Simulation summary

a shorted capacitor of wurtzite ZnO (0001) between NiAl(110) electrodes, 8 cation planes thick, CsCl-type NiAl strained to fit the film, abrupt single-domain model by r2SCAN+rVV10 (remark: not checked against measurements; carriers spilled into the film in r2SCAN+rVV10, so barriers and fields reflect a pinned band edge, not the interface) => out-of-plane electric field in the film (negative when opposite to the polarization) 6.0 MV/cm
polar o-phase (Pca21) Hf0.5Zr0.5O2 (111) layer between two grounded Pt (111) contacts, 6 cation planes thick, ordered alloy, fcc Pt strained to fit the film, abrupt single-domain model, polarization counted from cubic fluorite, with 1/2 O removed and 1/2 N added for each outermost cation at its top interface, polarized away from the top interface by LDA on r2SCAN+rVV10 geometries (remark: not checked against measurements) => out-of-plane electric field in the film (negative when opposite to the polarization) 1.5 MV/cm
wurtzite Al0.67Sc0.33N(0001) thin-film capacitor with its top and bottom W(110) electrodes shorted together, 8 cation planes thick, ordered alloy with zigzag chains of the rarer cation, bcc W strained to fit the film, abrupt single-domain model, with 2/3 N added for each outermost cation at its top interface, polarized toward the top interface by LDA on r2SCAN+rVV10 geometries (remark: not checked against measurements) => out-of-plane electric field in the film (negative when opposite to the polarization) 5.6 MV/cm
shorted FeCAP made of (001)-oriented Pca21 Hf0.5Zr0.5O2 and W(110) electrodes, 8 cation planes thick, ordered alloy, bcc W strained to fit the film, single domain, polarization counted from cubic fluorite, with Si in place of all the outermost cations at its top interface, polarized away from the top interface by LDA on r2SCAN+rVV10 geometries (remark: not checked against measurements; an interface reacted) => out-of-plane electric field in the film (negative when opposite to the polarization) 0.7 MV/cm
shorted capacitor of tetragonal (P42/nmc) Hf0.5Zr0.5O2 (100) between O-ended IrO2(100) electrodes, 8 cation planes thick, ordered alloy, clamped to the polar phase's lattice, pseudocubic indices, fourfold axis in the plane along the polar phase's long axis, rutile IrO2 strained to fit the film, abrupt single-domain model by r2SCAN+rVV10 (remark: not checked against measurements; an electrode reconstructed) => magnitude of the out-of-plane electric field in the film 0.0 MV/cm
wurtzite-type Zn0.67Mg0.33O(0001) capacitor with Hf-terminated HfN(111) electrodes at zero bias, film thickness 8 cation layers, ordered zigzag chains of the minor cation, B1-HfN constrained to the film's in-plane lattice, one domain by RPBE on r2SCAN+rVV10 geometries (remark: not checked against measurements; an interface reacted; carriers spilled into the film in r2SCAN+rVV10, so barriers and fields reflect a pinned band edge, not the interface) => out-of-plane electric field in the film (negative when opposite to the polarization) -4.4 MV/cm
short-circuited CoSi2(001)/Hf0.5Zr0.5O2(001)/CoSi2(001) capacitor with a ferroelectric Pca2_1 film and Si-terminated electrodes, 8 cation planes thick, ordered alloy, fluorite-type CoSi2 strained to fit the film, abrupt single-domain model, polarization counted from cubic fluorite, with 1 O added for each outermost cation at its top interface, polarized away from the top interface by r2SCAN+rVV10 (remark: not checked against measurements; the electrode is strained by up to 5.1%) => out-of-plane electric field in the film (negative when opposite to the polarization) 0.5 MV/cm
(001)-oriented polar orthorhombic Hf0.5Zr0.5O2 (space group Pca2_1) between short-circuited titanium-terminated TiN(111) electrodes, 8 cation planes (ordered alloy), rock-salt TiN under strain to fit the film, abrupt single-domain interfaces, polarization taken relative to cubic fluorite, Ta for the metal of the electrode's first plane at the top interface, polarized away from the top interface by LDA on r2SCAN+rVV10 geometries (remark: not checked against measurements; the film became distorted at an interface) => out-of-plane electric field in the film (negative when opposite to the polarization) -2.8 MV/cm
a shorted capacitor of polar (Pca21) HfO2 (001) between Ti-ended TiN(111) electrodes, 8 cation planes thick, rock-salt TiN strained to fit the film, abrupt single-domain model, polarization counted from cubic fluorite, with 1/2 O removed and 1/2 F added for each outermost cation at its top interface, polarized away from the top interface by r2SCAN+rVV10 (remark: not checked against measurements) => out-of-plane electric field in the film (negative when opposite to the polarization) -0.3 MV/cm
a shorted capacitor of wurtzite Ga0.67Sc0.33N (0001) between Ir(111) electrodes, 8 cation planes thick, ordered alloy with zigzag chains of the rarer cation, fcc Ir strained to fit the film, abrupt single-domain model by LDA on r2SCAN+rVV10 geometries (remark: not checked against measurements) => out-of-plane electric field in the film (negative when opposite to the polarization) 2.5 MV/cm